Simulation summary

Formula & Symmetry & System & Theory & Remark & Result \\
\hline
MgCu$_2$Zn$_4$(10$\bar{1}$1) surface & R$\bar{3}$m, no. 166 & t$_{film}$ = 10.8 Å & r2SCAN & doubtful: the cells may differ in a second way, such as a distortion that only some of them made, so their differences needn't come from the stated change & γ$_{surf}$ 0.99 J/m^2 \\
AuCuSn$_2$(10$\bar{1}$0) surface & P$\bar{3}$m1, no. 164 & t$_{film}$ = 7.3 Å & PET-OMAD-S (machine-learned potential) & - & γ$_{surf}$ 0.74 J/m^2 \\
LuInI$_6$ & C2, no. 5 & - & PET-MAD-S 1.6+D3(BJ) (machine-learned potential) & - & Hill-averaged shear modulus G$_H$ 8.14 GPa; aggregate Young's modulus Y (VRH) 19.95 GPa; Poisson's ratio (Voigt–Reuss–Hill average) 0.226 \\
Ca$_2$NiSn$_2$ & C2/m, no. 12 & substitutional As on the Sn site (As$_{Sn}$) (9-fold site), 1/12 substitution & HSE06 & doubtful: it includes the strain energy of another functional's geometry & energy of substitution -1.07 eV \\
Ag$_3$Cu$_2$NiSn$_2$ & P$\bar{4}$m2, no. 115 & substitutional Co on the Ni site (Co$_{Ni}$), 1/4 substitution & r2SCAN & - & energy of substitution 0.92 eV \\
Pt$_2$ZnGa$_2$(100) surface & P4/mbm, no. 127 & t$_{film}$ = 13.9 Å & HSE06 & - & D(E) averaged from about 0.2 eV below to about 0.2 eV above E$_F$ 0.301 states/eV per atom \\
HfTa$_5$C$_6$ & P4/mmm, no. 123 & neutral C vacancy (V$_{C}$) (site 4 of 4), calculated in a cell of 48 atoms & BEEF-vdW & - & D(E) averaged from about 0.4 eV below to about 0.4 eV above E$_F$ 0.311 states/eV per atom \\
Sr$_2$RuCuO$_6$ & R3, no. 146 & - & SevenNet-l3i5 (machine-learned potential) & doubtful & average volume per atom 12.4 Å3/atom \\
chalcopyrite MgSiAs$_2$ & - & substitutional In on the Si site (In$_{Si}$), 1/16 substitution & HSE06 & doubtful: it includes the strain energy of another functional's geometry & energy of substitution 1.04 eV \\
CaFeO$_2$Cl(100) surface & C2/m, no. 12 & t$_{film}$ = 9.4 Å & HSE06 & not the ground state & magnetization M 0.80 μB per atom \\
SrCo$_4$Ge$_6$(001) surface & I$\bar{4}$2m, no. 121 & t$_{film}$ = 12.8 Å & HSE06 & - & vacuum work function 4.04 eV \\
GeSiC$_2$(100) surface & Ama2, no. 40 & t$_{film}$ = 7.9 Å & rMS-RPBEl & - & E$_{vac}$ − E$_{VBM}$ 4.69 eV \\